(111) face of bare aluminum, ordered monolayer of the carboxylic acid C7HF5O2 (R-COOH → RCOO* + ½ H2, R = pentafluorophenyl), molecules packed at 4.15 per nm², 2 to a cell by rev-vdW-DF2 (remark: not checked against measurements) => work function of the uncoated surface 4.23 eV
Si_2O≡Si• center near the interface in model 2 of HfO2/SiO2 on Si(001), 0.5 Å into the Si from interface 4, the lower (001) face of Si against SiO2, total charge 0, reaction: Si-H → H in one of that atom's back bonds by HISS + transition-state theory with a kT/h prefactor (remark: one path at one site in one model; the same calculation in HSE06 missed its lab check) => log10 of the zero-point-corrected forward rate per second (at 125 °C) -15.0, log10 of the zero-point-corrected forward rate per second (at 400 °C) -3.3
gas-phase dissociative electron attachment e⁻ + MgCp(CF3) → MgCp⁻ + CF3 by ωB97M-V//ωB97X-D3(BJ) (remark: not checked against measurements) => thermochemical threshold energy at 0 K 2.09 eV
Si(100)-2×1 fully covered by Cl-Si-Si-Cl dimers, one impact of a neutral 25 eV Xe atom, incident along the surface normal, aim point 0.1 Å from the topmost Si, trajectory 0.75 Å from Cl (1.9 Å above the top) and 0.10 Å from a top Si, T = 0 K, at peak force on the projectile by PBEsol on r²SCAN geometries (remark: not checked against measurements; one trajectory, not a mean) => potential energy (relative to the slab at rest and the projectile far away) 5.86 eV
an extra Mg atom in amorphous CaMgSi2O6, Fermi level at mid-gap by DD-PBE0 on r²SCAN geometries (remark: not checked against measurements; a learned potential made the glass) => most stable charge state 2 e
gaseous InCl2(NSi2H6), name: dichloro(disilylamido)indium by G0W0@ωB97X-D3(BJ)//ωB97X-D3(BJ) (remark: not checked against measurements) => binding energy of occupied level 8 (counted from the highest, with levels of like energy grouped) 13.6 eV, binding energy of occupied level 9 (counted from the highest, with levels of like energy grouped) 13.8 eV, binding energy of occupied level 10 (counted from the highest, with levels of like energy grouped) 13.8 eV, binding energy of occupied level 11 (counted from the highest, with levels of like energy grouped) 15.3 eV, binding energy of occupied level 12 (counted from the highest, with levels of like energy grouped) 17.5 eV, binding energy of occupied level 13 (counted from the highest, with levels of like energy grouped) 18.6 eV
cubic STO, P-on-O substitution (PO), using elemental reference phases for the atomic chemical potentials by HSE06 (remark: an unsure finite-size correction; not checked against measurements) => formation energy with Fermi level in mid gap 0.55 eV, most stable charge with Fermi level in mid gap 7 e, formation energy with Fermi level at valence band top (charge +7) -11.11 eV
Ge-doped AlAs (F-43m, 6.8×10²⁰ cm⁻³, 3.12% of As sites substituted), without spin-orbit coupling, periodic arrangement of neutral dopant atoms, undoped bulk r2SCAN cell dimensions by LAK on r²SCAN geometries (remark: the same calculation in HSE06 missed its lab check) => optical effective mass (undoped host with as many holes in rigid bands) 0.568 m_e, unscreened plasma energy (undoped host with as many holes in rigid bands) 1.29 eV
cluster of 5 Nb atoms on the bare TaC(100) surface, lowest-energy geometry found, no chemical reaction with the support by r²SCAN+rVV10 (remark: this method missed its lab check) => binding energy per atom against isolated adatoms (positive if bound) 1.43 eV, energy per atom relative to the bulk metal 1.00 eV, binding energy per atom against free atoms (positive if bound) 5.76 eV, energy to split into adsorbed clusters of 3 and 2 atoms 2.24 eV
iridium in Fm-3m, #225, cleavage through a sheet of Rh on Ir sites in the (111) plane, 3.91 Rh atoms/nm² (1 per 4 primitive surface cells), charge-neutral supercell, cleaved between atomic layers 2.22 Å apart by r2SCAN (remark: not checked against measurements) => relaxed work of separation (both faces together) 5.02 J/m²
reaction SiCH3* → CH3* + Si* on Si-terminated IrSi(011) (axes b < a < c) precovered with 12.7 Si per nm², 1.57 nm² surface supercell by rev-vdW-DF2 (remark: this method missed its lab check on clean surfaces' barriers; the surface itself rearranges) => activation barrier from the adsorbed reactant 1.58 eV, reverse activation barrier from the separately adsorbed products 1.83 eV
restructured form of adsorbate-free C54-TiSi2(001) after adsorbing 23.0 F per nm², surface unit cell of 1.57 nm² by r²SCAN+rVV10 (remark: a rebuilt layer, which a real surface needn't reach; r2SCAN+rVV10's magnetism here may be an artefact) => mean Bader charge before the modification (surface Si bonded to 3 F of the added atoms) -0.29 e, mean length of the intact back bonds to Si before the modification (surface Si bonded to 3 F of the added atoms) 2.313 Å, mean length of the intact back bonds to Si after the modification (surface Si bonded to 3 F of the added atoms) 2.305 Å
cubic aluminium phosphide, Ar interstitial defect (Ar(i)), dopant-favourable growth limit, μ_Ar − μ_Ar(elemental) = 0 eV by r²SCAN with HSE06 band edges (remark: a lower state may be missing; not checked against measurements) => formation energy with Fermi level at valence band top (charge 0) 5.52 eV, formation energy with Fermi level in mid gap 5.52 eV
Zr adatom on Cu(100) by transition-state theory on PBEsol with r²SCAN+rVV10's prefactor (remark: the same calculation in r2SCAN+rVV10 missed its lab check on barriers; the prefactor is assumed, and may be tenfold off) => rate per path of exchange with a surface atom (25 °C) 13 s⁻¹, rate per path of exchange with a surface atom (100 °C) 2500 s⁻¹, rate per path of exchange with a surface atom (250 °C) 980000 s⁻¹, rate per path of exchange with a surface atom (400 °C) 2.7e+07 s⁻¹
the reaction SiH3CH3* → SiH2CH3* + H* on Si-terminated Mo5Si3(110) by optB88-vdW//rev-vdW-DF2 (remark: the same calculation in rev-vdW-DF2 missed its lab check; the barrier may be too low, as DFT didn't follow the whole path; it probably has a faster way to split) => activation barrier from the adsorbed reactant 0.02 eV, energy of the transition state relative to the gas-phase reactant -1.12 eV
In-Ga-Zn oxide (amorphous, 3:2:1 metal atomic ratio), In atom (bonded to 5 O at 2.01 to 2.35 Å), defect-free, melt-quenched sample 8 by r2SCAN (remark: such values missed their lab check, which had only other elements; a learned potential made the glass) => quadrupole coupling C_Q of ¹¹⁵In -301 MHz, field-gradient asymmetry η 0.73